When a (10-10) film of Al3CoNb2 (thickness: approx. 13 Å, indexing: ordered cell, substitution: Ru for outermost Al) is calculated with GGA-PBEsol, the average DOS within approximately ±0.2 eV of the Fermi level is 0.954 states/eV per atom.
When a neutral In vacancy in WPt9In2 (P4/mmm) (24-atom cell) is calculated with TASK, the average DOS within approximately ±0.4 eV of the Fermi level is 0.591 states/eV per atom.
We ran GGA-PBEsol on the (110) Sc3Y4 surface (I4/mmm) (12.1-Å-thick slab) and found that its average DOS within approximately ±0.2 eV of the Fermi level is 2.146 states/eV per atom.
When a substitutional silver impurity at the palladium site in BaPdSr3 (Pm-3m) (doped with 25% silver) is calculated with AM05, the average DOS within approximately ±0.4 eV of the Fermi level is 0.901 states/eV per atom.